Calculated properties

Q: What does HSE06+D3 give for F (R-3m) (P = 4 GPa) (remark: doubtful: two programs disagree under rVV10)?
A: The length of lattice vector a is 2.849 Å, the lattice constant c is 10.23 Å, the calculated density is 2.632 g/cm³, the avg. NN distance r_NN is 1.386 Å, the minimum distance from F to its nearest neighbors is 1.386 Å and the longest center-to-vertex distance in the F coordination polyhedron is 1.386 Å.
In the lab, F2 (solid) at ambient pressure shows a density of 1.9 g/cm³.

Task: estimate the r2SCAN meta-GGA result for NaCaLuH₆ (P-6).
Answer: length of lattice vector a 5.748 Å, lattice constant c 3.382 Å, calculated density 4.187 g/cm³, avg. NN distance r_NN 2.182 Å, minimum distance from Na to its nearest neighbors 2.224 Å and longest center-to-vertex distance in the Na coordination polyhedron 2.224 Å

Task: estimate the r2SCAN meta-GGA result for LaYCo (Immm) (-0.8% uniaxial strain along [100]).
Answer: length of lattice vector a 3.590 Å, b 7.238 Å, lattice constant c 11.99 Å, calculated density 6.116 g/cm³, avg. NN distance r_NN 2.674 Å and minimum distance from La to its nearest neighbors 2.600 Å

Task: estimate the r2SCAN meta-GGA result for Sc₂ZrN₃ (Immm).
Answer: length of lattice vector a 3.203 Å, b 4.516 Å, lattice constant c 9.605 Å, calculated density 5.334 g/cm³ and avg. NN distance r_NN 2.258 Å

Task: estimate the HSE06 hybrid DFT result for Cd₂HgS₂Te (Cm).
Answer: length of lattice vector a 4.328 Å, b 6.097 Å, lattice constant c 7.492 Å, calculated density 5.977 g/cm³, avg. NN distance r_NN 2.598 Å and average distance from Te to its 4 nearest neighbors 2.811 Å

Q: What does r2SCAN meta-GGA give for BaCaMo₄O₈ (Amm2) (+2.4% uniaxial deformation along [001])?
A: The length of lattice vector a is 10.11 Å, the b is 3.352 Å, the lattice constant c is 9.909 Å, the calculated density is 6.817 g/cm³, the avg. NN distance r_NN is 2.118 Å and the minimum distance from Ca to its nearest neighbors is 2.378 Å.

Q: What does r2SCAN meta-GGA give for Hf₂MoSiC₄ (P3m1) (+1.5% uniaxial deformation along [1-100])?
A: The length of lattice vector a is 3.376 Å, the lattice constant c is 11.24 Å, the calculated density is 7.998 g/cm³, the avg. NN distance r_NN is 2.003 Å, the minimum distance from C to its nearest neighbors is 1.889 Å and the longest center-to-vertex distance in the C coordination polyhedron is 2.208 Å.

Q: What does r2SCAN meta-GGA give for ScInAl₂N₄ (P-4m2) (P = 7.5 GPa)?
A: The length of lattice vector a is 3.238 Å, the lattice constant c is 9.236 Å, the calculated density is 4.627 g/cm³, the avg. NN distance r_NN is 1.944 Å, the minimum distance from Sc to its nearest neighbors is 2.060 Å and the longest center-to-vertex distance in the Sc coordination polyhedron is 2.060 Å.

Task: estimate the r2SCAN meta-GGA result for V₃Pd₄ (P6/mmm).
Answer: length of lattice vector a 4.802 Å, lattice constant c 4.931 Å, calculated density 9.754 g/cm³ and avg. NN distance r_NN 2.511 Å

Q: What does r2SCAN meta-GGA give for ThOsH₆ (R-3m)?
A: The length of lattice vector a is 4.545 Å, the lattice constant c is 11.63 Å, the calculated density is 10.25 g/cm³ and the avg. NN distance r_NN is 1.785 Å.

Task: estimate the r2SCAN meta-GGA result for ScZn₂Ga (P4/mmm).
Answer: length of lattice vector a 4.002 Å, lattice constant c 4.104 Å, calculated density 6.201 g/cm³ and avg. NN distance r_NN 2.830 Å

Task: estimate the HSE06 hybrid DFT result for AgInSnTe₄ (I-4).
Answer: length of lattice vector a 6.325 Å, lattice constant c 12.33 Å, calculated density 5.735 g/cm³, avg. NN distance r_NN 2.786 Å and average distance from Te to its 3 nearest neighbors 2.805 Å